[rev-vdW-DF2//r2SCAN+rVV10] Ta(110) with 0.8 Cl per nm² on its terrace, etch step *Ta + *Cl → TaCl(g) (the Ta is an adatom, and takes Cl from the terrace), 1.23 nm² cell (remark: not checked against measurements; a higher saddle may lie on the way): reverse barrier from the adsorbed products = 0.24 eV
[DFT-r2SCAN] near-interface Ga dangling bond with three As back-bonds at Al2O3/In0.5Ga0.5As(110), 1.2 Å into the In0.5Ga0.5As from interface 1, the upper (110) face of In0.5Ga0.5As against Al2O3, total charge +1, reaction: Ga-H + H on an anion → bare Ga + H2 (remark: one path at one site in one model; an end point may not be fully relaxed; the products have a lower arrangement; not checked against measurements): activation energy for the reverse reaction, E_a,r = 0.15 eV, reaction energy = 1.01 eV
[ωB97M-V//r2SCAN+rVV10] wurtzite ZnO(0001) with a bridging hydroxyl coverage of 5.6 OH/nm², reaction OH* + EtOH → OEt* + H2O (surface group's replacement), 1.08 nm² slab cell (remark: not checked against measurements; a barrierless path may exist; a higher saddle may lie on the way; a lower path may exist; the polar slab has an unscreened field; the product isn't quite the equation's; the saddle covers only a later part of the step; the saddle covers only part of the step): reverse barrier from the adsorbed products = 0.03 eV
[RPBE//r2SCAN+rVV10] m-ZrO2(-111), clean surface, etch step *ZrF + HF(g) → *ZrF-F + H (on 1 O), where F is shared with Zr (HF splitting its H-F bond; once the site has reacted with 1 HF), lateral cell area of 1.33 nm² (remark: not checked against measurements; a higher saddle may lie on the way; the saddle covers only a later part of the step; the saddle covers only part of the step): backward reaction barrier = -0.04 eV
[HSE06-D3(BJ)//r2SCAN+rVV10] chlorinated m-HfO2(-111), Cl areal density 9.2 × 10¹⁴ cm⁻², ligand transfer Cl* + HI → I* + HCl, which hands I to a top Hf atom (originally bonded to 4 O and 3 Cl), lateral cell area of 1.31 nm² (remark: r2SCAN+rVV10 missed its lab check on barriers; a far lower form of the product probably exists; a lower path may exist; includes the strain of a crowded layer; the saddle may be that of another motion): reverse barrier from the adsorbed products = 0.30 eV
[HSE06-D3(BJ)//r2SCAN+rVV10] otherwise clean GaN(10-10), reaction Zn(C2H5)2(g) + NH2* → NH(ZnC2H5)* + C2H6(g) (exchange with a surface group; the two bonds swap partners) at a surface Ga atom, a neighbouring N bears H, 1.32 nm² cell (remark: not checked against measurements; a barrierless path may exist; a higher saddle may lie on the way; the saddle covers only a later part of the step; the saddle covers only part of the step): reverse barrier from the adsorbed products = 0.44 eV
[rev-vdW-DF2//r2SCAN+rVV10] hydroxylated bixbyite Y2O3(111), with 3.1 bridging OH per nm², etch step *Y + *OH + HF(g) + HF(g) → *Y-F + HF(g) + H2O(g) (HF turning OH into H2O, with a second HF as the proton's relay), 1.94 nm² cell (remark: not checked against measurements; a barrierless path may exist; a higher saddle may lie on the way; the product is barely a minimum; the saddle covers only a later part of the step; the saddle covers only part of the step; the saddle may be that of another motion): reverse barrier from the adsorbed products = 0.02 eV
[HSE06-D3(BJ)//r2SCAN+rVV10] (01-12) surface of InF3, ligand transfer F* + SiCl4 → Cl* + SiFCl3, which hands Cl to a top In atom (originally bonded to 6 F; already with 2 Cl in place of as many F), lateral cell area of 1.17 nm² (remark: r2SCAN+rVV10 missed its lab check on barriers; a higher saddle may lie on the way; other bonds change too; the saddle covers only a later part of the step; the saddle covers only part of the step): reverse barrier from the adsorbed products = 1.94 eV
[HISS] Si DB with Si_2O backbonding near the HfSiO4/Si(001) interface, 0.7 Å into the Si from interface 1, the upper (001) face of Si against HfSiO4, total charge 0, reaction: among the atoms of Si• + HCl, a step that breaks O-Hf and O-H and forms Si-H and Si-Cl (remark: one path at one site in one model; a more direct path may be much lower; not checked against measurements): activation energy for the reverse reaction, E_a,r = 1.41 eV
[HSE06-D3(BJ)//r2SCAN+rVV10] hydrogen-passivated germanium (110) surface outside the reaction site, reaction PH2* + H* → PH* + H2(g) (elimination from an adsorbed fragment; the group's H leaves with the other site's H) at two bonded surface atoms (Ge-PH2 and Ge-H), 1.36 nm² slab cell (remark: not checked against measurements; the path's product lies well above the lowest): reverse barrier from the adsorbed products = 0.08 eV
[RPBE//r2SCAN+rVV10] hydroxylated rutile SnO2(110) with terminal OH at 4.7 nm⁻² and bridging OH at 4.7 nm⁻², reaction O-H* + SiMe3(NMe2) → O-SiMe3* + HNMe2 (first ligand exchange), 1.29 nm² slab cell (remark: r2SCAN+rVV10 missed its lab check on barriers; a barrierless path may exist; a higher saddle may lie on the way; a lower path may exist; sensitive to the slab's thickness; the saddle covers only a later part of the step; the saddle covers only part of the step): reverse barrier from the adsorbed products = 1.18 eV
[DFT-r2SCAN] N vacancy near the interface of Si3N4 on the polar faces of Al0.25Ga0.75N, 5.8 Å into the Al0.25Ga0.75N from interface 2, the N face, (000-1), of Al0.25Ga0.75N against Si3N4, total charge +2, reaction: H in the N vacancy → the vacancy + H on a nearby anion (remark: one path at one site in one model; the products have a lower arrangement; not checked against measurements): activation energy for the reverse reaction, E_a,r = 0.64 eV, reaction energy = 1.52 eV